Calculated properties

| formula | symmetry | theory | formation energy per atom [eV/atom] |
|---|---|---|---|
| Ta-Ir-Au-Ni compound TaIrAuNi | I-4m2 | PBEsol | -0.32 |